Compound	Space group	System	Functional	Remark	Result
Ga₄InP₂As₃	Imm2, no. 44	-	GLLB-SC	-	hole mass (harmonic mean over directions) 0.344 m_e
Al₃Cr	I4/mmm, no. 139	-	r2SCAN	not the ground state	volume 14.7 Å³ per atom
U₂PN₂	P-3m1, no. 164	-	PBEsol	-	formation energy -1.37 eV per atom
PtCo₃Fe₂	P-3m1, no. 164	-	PET-OMat-S (machine-learned potential)	without LO-TO splitting	highest zone-center phonon frequency 260 cm⁻¹
C₄H₆I₂N₂Zn	Cmcm, no. 63	pressure: 4 GPa	rVV10	without LO-TO splitting	highest zone-center phonon frequency 3129 cm⁻¹
hexagonal NbB₂	-	-	WC	-	density of states within about 0.2 eV of the Fermi level 0.333 states/eV per atom; mean Fermi velocity 8.302 10⁵ m/s
Sc₆C	P-31m, no. 162	-	SOGGA	-	density of states within about 0.2 eV of the Fermi level 1.678 states/eV per atom
Nb₃ZrSe₈	R-3m, no. 166	-	MS-PBEl	-	calculated band gap 0.00 eV
SrMg3PbN4	P1	P1 order with 46% unlike pairs	B1WC	doubtful: a label or description may not fit the structure that was computed	calculated band gap 1.38 eV
Hf2TiVO8	Pmm2	-	r2SCAN	-	longest distance from Hf to its first shell of neighbours 2.191 Å
HgSn₂PbS₄	P2/m, no. 10	-	PET-OMAD-S (machine-learned potential)	without LO-TO splitting	highest zone-center phonon frequency 236 cm⁻¹
AuAgCs₂S₂	P-6m2, no. 187	-	LDA+SOC	-	formation energy -0.73 eV per atom
CdSiAs₂	Amm2, no. 38	-	r2SCAN	doubtful: it includes the strain energy of another functional's geometry	energy relative to the I-42d order 148.0 meV/atom
Cu₃AsTe₄	I-42m, no. 121	[110]–[001] shear strain: +1.5%	r2SCAN	-	density of states within about 0.2 eV of the Fermi level 0.324 states/eV per atom; energy relative to the unstrained cell 0.555 meV/atom; shear stress 0.445 GPa
CdAu₂SiS₂Se₂	Fmm2, no. 42	-	HSE06	-	volume 23.5 Å³ per atom
PtMn₃	Pm-3n, no. 223	-	r2SCAN	not the ground state	formation energy -0.22 eV per atom
LaCr2Si2	I4/mmm	-	MACE-MPA-0 (machine-learned potential)	not the ground state; doubtful: it relaxed to a cell whose proportions differ from the given one's by over 8%	lowest optical phonon at the zone centre (negative if imaginary) 30.39 cm⁻¹
NbF5	P4/n	-	DD-PBE0	-	calculated band gap 9.32 eV
Bi₃Ni₂MnS₆	C2/m, no. 12	-	MACE-MPA-0 (machine-learned potential)	-	formation energy -0.30 eV per atom
BiY₂S₂	I4/mmm, no. 139	-	rMS-RPBEl	-	volume 28.8 Å³ per atom
Be2Cd3SSe4	I-4m2	-3% biaxial strain in the (001) plane	r2SCAN	-	mean electron effective mass 0.16 electron masses
Cd2SiTe4	I-42m	-	MACE-MPA-0 (machine-learned potential)	-	lowest optical phonon at the zone centre (negative if imaginary) 40.06 cm⁻¹
MnCr₄AgSe₈	F-43m, no. 216	-	v2-sregTM	-	density of states within about 0.4 eV of the Fermi level 0.249 states/eV per atom; spin polarisation near the Fermi level 85.95 %; largest spin moment on one atom 4.087 μB
Mo₂NbTiO₆	R3, no. 146	-	r2SCAN	doubtful	net magnetic moment 0.30 μB per atom
anticotunnite Mg₂Ge	-	(001)-plane biaxial strain: -0.8%	CHGNet 0.3.0 (machine-learned potential)	-	energy relative to the unstrained cell 0.520 meV/atom; mean in-plane stress, positive in tension -0.511 GPa
CdBaCs₂As₂	I4mm, no. 107	-	PBEsol	doubtful: two programs disagree under PBEsol	hole mass (harmonic mean over directions) 3.945 m_e
Ga₅Ba₅Ge	P-6m2, no. 187	-	N12	-	formation energy -0.44 eV per atom
Ti₃MnO₈	R-3m, no. 166	-	rev-vdW-DF2	-	onset of strong absorption (10 per μm) 2.427 eV; reflectance at 589 nm 27.07 %; refractive index at 589 nm 3.167; extinction coefficient at 589 nm 0.084; refractive index at 193 nm 2.211; extinction coefficient at 193 nm 1.819
Ir₂Ti₄Si₃Ge	Amm2, no. 38	-	HSEsol	-	calculated band gap 0.00 eV
TiAl₂BaO₆	R-3, no. 148	R-3 ordering, 33% unlike pairs	rigid-ion Morse (force field)	-	energy relative to the R-3 order with 67% unlike pairs 128.0 meV/atom
AlAg₂NaCl₆	Fm-3m, no. 225	-	MS-B86bl	-	mean electron effective mass 0.44 electron masses
CdAg₂SiS₃Te	P1, no. 1	-	HSE06	-	density 4.874 g/cm³; mean distance to the nearest neighbour 2.339 Å